First-principles data

RbO$_2$Cl [Cmcm, no. 63]; r2SCAN+D4 (remark: without LO-TO splitting); top zone-centre optical mode: 831 cm-1
γ-CuTi-type AgTi, applied [100]–[001] shear of +2.4%; GGA-PBEsol (remark: without LO-TO splitting); top zone-centre optical mode: 302 cm-1